Calculated properties

## hexagonal HfNiGe in P63mc, (10-10) surface, film 3.5 angstroms in thickness
GGA-PBEsol results
average DOS within approximately ±0.2 eV of the Fermi level: 1.405 states/eV per atom

## Zr3CoNi2Al3, (10-10) thin film, ca. 12 Å thick, in the ordered crystal's own setting
TASK results
average DOS within approximately ±0.2 eV of the Fermi level: 0.645 states/eV per atom